At the DFT-LDA level, neutral antisite S on the Mo sublattice (S_Mo) in MoWSSe3 (P3m1, #156) (24-atom cell, from the pure elements) (remark: doubtful: it includes the strain energy of another functional's geometry) shows a formation energy of 5.6 eV.
At the DFT (PBEsol) level, a neutral O interstitial in HfZrSi2O8 (I-4m2) (36-atom cell, from the pure elements) shows a formation energy of 2.3 eV.
At the SevenNet-0 (machine-learned potential) level, the neutral O interstitial (O_i) in rock-salt titanium nitride (32-atom cell, Ti-rich) shows a formation energy of 1.1 eV.
At the PET-OMat-S (machine-learned potential) level, a neutral C interstitial (C_i) in NbHfTiC3 (P3m1, #156) (24-atom cell, from the pure elements) shows a formation energy of 4.1 eV.
At the PET-OMat-S (machine-learned potential) level, neutral antisite Si on the Co sublattice (Si_Co) in NiCo3Si8 (Pm-3m, #221) (24-atom cell, from the pure elements) shows a formation energy of 3.2 eV.
At the RPBE level, a neutral Ge vacancy defect (Vac_Ge) in Sn2CGe (R3m, #160) (28-atom cell, from the pure elements) (remark: doubtful: it includes the strain energy of another functional's geometry) shows a formation energy of -1.0 eV.
At the PET-OMat-S (machine-learned potential) level, a neutral S vacancy in a sheet of WS2 (36-atom cell, W-rich) shows a formation energy of 1.8 eV.
At the WC level, a neutral Al-on-P antisite (site 1 of 3) in Al4P3As (Pm) (32-atom cell, from the pure elements) (remark: doubtful: it includes the strain energy of another functional's geometry) shows a formation energy of 4.4 eV.
At the PBE+D3 level, a neutral Cd vacancy defect (Vac_Cd) in H2CdO2 (P-3m1, #164) (under -1.6% of biaxial strain in the (0001) plane (on the ordered crystal's own axes), 45-atom cell, from the pure elements) (remark: doubtful: it includes the strain energy of another functional's geometry) shows a formation energy of 4.6 eV.
According to MACE-MPA-0 (machine-learned potential), a neutral Y vacancy defect (Vac_Y) (site 1 of 2) in NbTaY2O8 (C2, #5) (24-atom cell, from the pure elements) has a formation energy of 12.7 eV.
According to PET-OMat-S (machine-learned potential), the neutral Cu interstitial (Cu_i) in Cs2HF (R-3m, #166) (28-atom cell, from the pure elements) has a formation energy of 1.2 eV.
At the PET-OMat-S (machine-learned potential) level, a neutral H interstitial in MgZnF4 (Cmmm) (under -2% of biaxial strain in the (001) plane ({001} on the underlying tetragonal axes), 24-atom cell, from the pure elements) shows a formation energy of 2.9 eV.
At the AM05 level, neutral antisite Nb on the Ta sublattice (Nb_Ta) in NbTaN2 (P-6m2, #187) (48-atom cell, from the pure elements) (remark: doubtful: it includes the strain energy of another functional's geometry) shows a formation energy of -0.1 eV.
At the MACE-MPA-0+D3(BJ) (machine-learned potential) level, a neutral Se vacancy in a sheet of MoSe2 (36-atom cell, Se-rich) shows a formation energy of 2.7 eV.
According to DFT (PBEsol), a neutral Al vacancy defect (Vac_Al) (site 2 of 6) in Al6N5P (Cm, #8) (36-atom cell, from the pure elements) (remark: doubtful: it includes the strain energy of another functional's geometry) has a formation energy of 1.6 eV.
At the rev-vdW-DF2 level, a neutral Se vacancy defect (Vac_Se) in ZrSSe (P3m1, #156) (27-atom cell, from the pure elements) shows a formation energy of 3.0 eV.
At the r2SCAN meta-GGA level, a neutral Ga vacancy in θ-CuGa2 (P4/mmm) (24-atom cell, Cu-rich) shows a formation energy of 1.0 eV.
At the DFT (PBE) level, the neutral C interstitial (C_i) in W3TaN4 (C2, #5) (24-atom cell, from the pure elements) shows a formation energy of 3.7 eV.
At the MACE-MPA-0 (machine-learned potential) level, a neutral In vacancy defect (Vac_In) in InCu2ScO4 (P-3m1, #164) (under -1% of biaxial strain in the (0001) plane, 32-atom cell, from the pure elements) shows a formation energy of 5.1 eV.
At the r2SCAN meta-GGA level, neutral antisite Ga on the Al sublattice (Ga_Al) (site 2 of 3) in AlGaN2 (Cm, #8) (36-atom cell, from the pure elements) shows a formation energy of 2.0 eV.
According to DFT (PBE), neutral antisite Hf on the Ti sublattice (Hf_Ti) (site 2 of 2) in Ti3HfO8 (P-4m2, #115) (48-atom cell, from the pure elements) (remark: doubtful) has a formation energy of -1.3 eV.
According to r2SCAN+SOC, a neutral Ge vacancy defect (Vac_Ge) in Zn4CdCaGe2 (R-3m, #166) (32-atom cell, from the pure elements) (remark: doubtful: it includes the strain energy of another functional's geometry) has a formation energy of 1.1 eV.
At the DFT (PBE) level, a neutral Cl vacancy defect (Vac_Cl) in rock-salt silver chloride (32-atom cell, Ag-rich) shows a formation energy of 0.6 eV.
At the rev-vdW-DF2 level, a neutral Se interstitial in Cd10SSe9 (P1) (40-atom cell, from the pure elements) (remark: doubtful: it includes the strain energy of another functional's geometry) shows a formation energy of 2.0 eV.
At the PBE+D3(BJ) level, a neutral Ga interstitial (Ga_i) in Ga4TeSe2S (P3m1, #156) (32-atom cell, from the pure elements) (remark: doubtful) shows a formation energy of 1.1 eV.
According to r2SCAN+rVV10, a neutral Pb vacancy defect (Vac_Pb) in altaite (lead telluride) (32-atom cell, Pb-rich) (remark: doubtful: it includes the strain energy of another functional's geometry) has a formation energy of 2.4 eV.
According to PBE+D3, neutral antisite Cu on the Ga sublattice (Cu_Ga) in AlGaCu (F-43m, #216) (24-atom cell, from the pure elements) (remark: doubtful: it includes the strain energy of another functional's geometry) has a formation energy of 0.4 eV.
According to DFT (PBEsol), a neutral O vacancy defect (Vac_O) (next to 2 Cu) in Cu5Na3O4 (Cm, #8) (24-atom cell, from the pure elements) has a formation energy of 3.8 eV.
At the r2SCAN meta-GGA level, neutral antisite Al on the P sublattice (Al_P) in aluminum phosphate (I-4, #82) (under -1.5% of biaxial strain in the (001) plane, 48-atom cell, from the pure elements) (remark: doubtful: it includes the strain energy of another functional's geometry) shows a formation energy of 4.7 eV.
At the DFT (PBEsol) level, a neutral Hf vacancy defect (Vac_Hf) in Fe4HfY (F-43m, #216) (24-atom cell, from the pure elements) shows a formation energy of 2.7 eV.
At the MACE-MPA-0 (machine-learned potential) level, a neutral Sr vacancy defect (Vac_Sr) (6-fold site) in Sr2SbCl (P3m1, #156) (36-atom cell, from the pure elements) shows a formation energy of 2.3 eV.
According to DFT (PBE), a neutral Si interstitial (Si_i) in Pt3CoSi4 (Pm, #6) (32-atom cell, from the pure elements) has a formation energy of 3.1 eV.